Computed values

crystal & space group & case & method & remark & highest Γ-point phonon frequency [cm^-1] \\
\hline
InSbS₃ & Cmc2₁, no. 36 & same cell size and shape as InAsS₃ & rVV10 & without LO-TO splitting & 319 \\